First-principles data

Formula & Symmetry & System & Theory & Remark & Result \\
\hline
MgO & - & sodium-sodium pair (NaMg–NaMg), charge-state-specific ground-state geometry & DD-r²SCAN & not checked against measurements & acceptor ionization energy (0/-) 1.58 eV; pressure coefficient of ε(0/-1) − E$_{V}$ -2 meV/GPa; pressure coefficient of E$_{C}$ − ε(0/-1) 67 meV/GPa \\
single silicon atom adsorbed on a suspended InSe monolayer & - & - & dielectric-dependent range-separated hybrid r²SCAN & such values missed their lab check & double donor level (2+/+) above E$_{v}$ 0.82 eV; double donor level (2+/+) below E$_{c}$ 2.36 eV; ε(+2/+1) − E$_{vac}$ -6.12 eV \\
cubic In$_{2}$O$_{3}$ & - & magnesium-vacancy pair (MgIn–VIn), at In sites with 6 O neighbors (average 2.18 Å) and 6 O neighbors (average 2.19 Å), spin moment 3 μB in the +1 charge state and 2 μB in the 0 charge state & HSE06 & the same atoms are lower as another defect & donor level (+/0) above E$_{v}$ 0.74 eV; donor ionization energy (+/0) 1.87 eV \\
GaAl3P4 & P-43m & Zn on Ga's site, an ordered alloy & DD-RSH-CAM & not converged with the cell's size; this method missed its lab check & acceptor ionization energy (0/-) 0.15 eV; acceptor level (0/-) below E$_{c}$ 2.31 eV \\
InGaZnO$_{4}$ & P2/m, #10 & silicon-zinc pair (SiGa–ZnGa), cation-ordered structure, total magnetic moment 1 μB for q = +1 and 0 μB for q = 0 & DD-r²SCAN & - & donor level (+/0) above E$_{v}$ 0.96 eV; donor ionization energy (+/0) 3.13 eV \\
rutile SnO2 & P42/mnm & Al on Sn's site next to In on Sn's site, in its lowest form at each charge & r2SCAN & the pair may not be bound; not checked against measurements & double acceptor level (-/2-) above E$_{v}$ 0.64 eV; pressure coefficient of ε(-1/-2) − E$_{V}$ 5 meV/GPa; pressure coefficient of E$_{C}$ − ε(-1/-2) 48 meV/GPa \\
NO on Se's site in free-standing monolayer 1T-PtSe2 & - & - & r²SCAN+rVV10+SOC & depends on the cell's size; such values missed their lab check & acceptor ionization energy (0/-) 1.13 eV; acceptor level (0/-) below E$_{c}$ 0.27 eV; ε(0/-1) − E$_{vac}$ -4.62 eV \\
HfSiO4 & I41/amd & Al on Si's site next to Si on Hf's site, in its lowest form at each charge & DD-r²SCAN & not checked against measurements & double acceptor level (-/2-) above E$_{v}$ 6.45 eV; pressure coefficient of ε(-1/-2) − E$_{V}$ 73 meV/GPa; pressure coefficient of E$_{C}$ − ε(-1/-2) -48 meV/GPa \\
InAl$_{3}$As$_{4}$ & P$\bar{4}$3m, #215 & interstitial ruthenium (Ru$_{\mathrm{i}}$), atomically ordered alloy & HSE06 & a lower state may be missing; less sure for a partly filled d or f shell; this method missed its lab check & double donor level (2+/+) above E$_{v}$ 0.41 eV; double donor level (2+/+) below E$_{c}$ 1.74 eV; donor level (+/0) above E$_{v}$ 0.86 eV; donor ionization energy (+/0) 1.29 eV \\
single molybdenum atom adsorbed on a suspended MoSi$_{2}$N$_{4}$ monolayer & - & - & r²SCAN+rVV10 & such values missed their lab check & donor level (+/0) above E$_{v}$ 0.79 eV; donor ionization energy (+/0) 1.12 eV; ε(+1/0) − E$_{vac}$ -4.69 eV \\
an adatom of Ga on free-standing monolayer 2H-WS2 & - & - & HSE06 & a shallow level, mostly set by the cell's size; depends on the cell's size; such values missed their lab check & donor level (+/0) above E$_{v}$ 1.86 eV; donor ionization energy (+/0) 0.51 eV; ε(+1/0) − E$_{vac}$ -4.26 eV \\
HfO2 & Pca21 & Mg on Hf's site next to Ti on Hf's site, in its lowest form at each charge & r2SCAN & the pair may not be bound; its two charges lie on unlike sites or axes; not checked against measurements & triple acceptor level (2-/3-) above E$_{v}$ 3.74 eV; pressure coefficient of ε(-2/-3) − E$_{V}$ 29 meV/GPa; pressure coefficient of E$_{C}$ − ε(-2/-3) -18 meV/GPa \\
AlN & - & antisite aluminum on the nitrogen sublattice (AlN), net magnetization 2 μB (q = 0), 1 μB (q = -1) & DD-r²SCAN & - & acceptor ionization energy (0/-) 4.59 eV; acceptor level (0/-) below E$_{c}$ 2.05 eV \\
Y$_{3}$Al$_{5}$O$_{12}$ garnet & - & aluminum-site boron (BAl), substitutional on Wyckoff letter d (multiplicity 24), surrounded by 4 oxygen atoms averaging 1.77 Å away & HSE06 & the carriers may be the host's own; a charge may not be stable; the host's gap may be too narrow & double donor level (2+/+) above E$_{v}$ 0.72 eV \\
hexagonal La$_{2}$O$_{3}$ & - & lanthanum-site tin (SnLa), total spin moment of 0 μB in the +1 charge state and 1 μB in the 0 charge state, with a metastable structure in the +1 charge state & r2SCAN & one charge is never the lowest (negative U); this method missed its lab check & donor level (+/0) above E$_{v}$ 2.07 eV; donor ionization energy (+/0) 2.15 eV \\
InAl$_{3}$P$_{4}$ & P$\bar{4}$3m, #215 & phosphorus-site iodine (IP), atomically ordered alloy & HSE06 & a less sure level; may be too deep; a charge may not be stable; the host's gap may be too narrow & double donor level (2+/+) above E$_{v}$ 1.95 eV; double donor level (2+/+) below E$_{c}$ 0.45 eV; donor level (+/0) above E$_{v}$ 1.99 eV; donor ionization energy (+/0) 0.41 eV \\
diamond cubic Si & Fd-3m & In on Si's site next to interstitial C, net spin 1 μB at charge 0 and 0 μB at charge -1 & HSE06 & - & acceptor ionization energy (0/-) 0.66 eV; acceptor level (0/-) below E$_{c}$ 0.48 eV \\
α-Al2O3 & R-3c & F on O's site next to Y on Al's site, in its lowest form at each charge & HSE06 & its two charges lie on unlike sites or axes; not checked against measurements & transition level (+/-) above E$_{v}$ 7.01 eV; pressure coefficient of ε(+1/-1) − E$_{V}$ 14 meV/GPa; pressure coefficient of E$_{C}$ − ε(+1/-1) 37 meV/GPa \\
MgAl$_{2}$O$_{4}$ spinel & Fd$\bar{3}$m, #227 & magnesium-site platinum (PtMg) & r²SCAN with HSE06 band edges & spin-orbit coupling matters here, and is left out; less sure for a partly filled d or f shell; the host's gap may be too narrow & double donor level (2+/+) above E$_{v}$ 1.20 eV; double donor level (2+/+) below E$_{c}$ 5.98 eV; donor level (+/0) above E$_{v}$ 3.11 eV; donor ionization energy (+/0) 4.07 eV; acceptor ionization energy (0/-) 4.55 eV; acceptor level (0/-) below E$_{c}$ 2.63 eV \\
beta-Ga2O3 & C2/m & C on O's site next to Fe on Ga's site, in its lowest form at each charge & HSE06 & the pair may not be bound; not checked against measurements & donor level (+/0) above E$_{v}$ 2.69 eV; pressure coefficient of ε(+1/0) − E$_{V}$ 6 meV/GPa; pressure coefficient of E$_{C}$ − ε(+1/0) 40 meV/GPa \\
a-SiO$_{2}$ with one OH per six Si and one extra Ag atom & - & ensemble mean over amorphous models, lowest-energy site in each & r2SCAN & not checked against measurements; the glass is a bond-switching model & transition level (+/-) above E$_{v}$ 4.24 eV \\
low quartz (SiO$_{2}$) & - & carbon-vacancy pair (CSi–VO), total spin moment of 0 μB in the +2 charge state and 1 μB in the +1 charge state, with a metastable structure in the +1 charge state & DD-r²SCAN & one charge is never the lowest (negative U); an unsure charge correction & double donor level (2+/+) above E$_{v}$ 6.03 eV; double donor level (2+/+) below E$_{c}$ 4.55 eV \\
an extra Ni atom in amorphous LaAlO3 & - & mean over cells' lowest sites & DD-PBE0 on r²SCAN geometries & not checked against measurements; a learned potential made the glass & triple donor level (3+/2+) above E$_{v}$ 1.05 eV; double donor level (2+/+) above E$_{v}$ 3.52 eV; donor level (+/0) above E$_{v}$ 4.42 eV \\
Ga3AlP4 & P-43m & W on Al's site, an ordered alloy & DD-RSH-CAM & spin-orbit coupling matters here, and is left out; less sure for a partly filled d or f shell & donor level (+/0) above E$_{v}$ 1.29 eV; donor ionization energy (+/0) 1.08 eV; acceptor ionization energy (0/-) 1.77 eV; acceptor level (0/-) below E$_{c}$ 0.60 eV \\
Si2CN4 & Aea2 & interstitial Ta & HSE06 & a lower state may be missing; spin-orbit coupling matters here, and is left out; less sure for a partly filled d or f shell; the host's gap may be too narrow; this method missed its lab check & triple donor level (3+/2+) above E$_{v}$ 0.58 eV; triple donor level (3+/2+) below E$_{c}$ 5.20 eV; double donor level (2+/+) above E$_{v}$ 1.47 eV; double donor level (2+/+) below E$_{c}$ 4.31 eV \\
beta-Si$_{3}$N$_{4}$ & - & silicon-site carbon (CSi), net magnetization 1 μB (q = +1), 0 μB (q = 0) & DD-r²SCAN & - & donor level (+/0) above E$_{v}$ 1.17 eV; donor ionization energy (+/0) 5.78 eV \\
MgZn$_{7}$Se$_{8}$ & F$\bar{4}$3m, #216 & zinc-site rhenium (ReZn), chemically ordered alloy, 4b site, 4 Se neighbors, mean bond length 2.47 Å & DD-RSH-CAM & spin-orbit coupling matters here, and is left out; less sure for a partly filled d or f shell & double donor level (2+/+) above E$_{v}$ 0.77 eV; double donor level (2+/+) below E$_{c}$ 2.43 eV; donor level (+/0) above E$_{v}$ 1.45 eV; donor ionization energy (+/0) 1.75 eV \\
tetragonal BaTiO$_{3}$ & P4mm, #99 & barium-site potassium (KBa) & r²SCAN with HSE06 band edges & the perfect host is probably unstable at 0 K; the host's gap is unsure; the carriers probably lie mostly on the host's atoms; this method missed its lab check & transition level (+/-) above E$_{v}$ 0.30 eV; transition level (+/-) below E$_{c}$ 3.00 eV \\
diamond (C) & - & chlorine substitutional (ClC), net magnetization 3 μB (q = 0), 2 μB (q = -1) & DD-r²SCAN & the spin is unsure & acceptor ionization energy (0/-) 4.20 eV; acceptor level (0/-) below E$_{c}$ 1.38 eV \\
zinc-blende AlP & F$\bar{4}$3m, #216 & interstitial silver (Ag$_{\mathrm{i}}$) & DD-RSH-CAM + a hydrogenic model with r²SCAN's band mass & a lower state may be missing; less sure for a partly filled d or f shell; this method missed its lab check & donor level (+/0) above E$_{v}$ 2.44 eV; donor ionization energy (+/0) 0.05 eV \\
Cd_BV_N centre in freestanding single-layer hexagonal BN & - & - & HSE06 & the electrons may not be bound; such values missed their lab check & double acceptor level (-/2-) above E$_{v}$ 6.58 eV; ε(-1/-2) − E$_{vac}$ 0.01 eV \\
4H-SiC & - & pair made of silicon-site vanadium and a carbon monovacancy, charge-state-specific ground-state geometry & HSE06 & the spin is unsure; not checked against measurements & donor level (+/0) above E$_{v}$ 1.54 eV; pressure coefficient of ε(+1/0) − E$_{V}$ -7 meV/GPa; pressure coefficient of E$_{C}$ − ε(+1/0) 9 meV/GPa \\